DFT results

We ran RPBE on Si_Mo–V_Mo defect complex in Mo5 Si3 (#140) (remark: the same calculation in r2SCAN missed its lab check on diffusion in compounds) and found that its activation energy for migration along [001] is 2.29 eV, its activation energy for diffusion along c (formation + migration), stoichiometric crystal at 300 °C is 5.09 eV and its c-direction migration barrier E_m (reference: lowest metastable intermediate on the path) is 1.91 eV.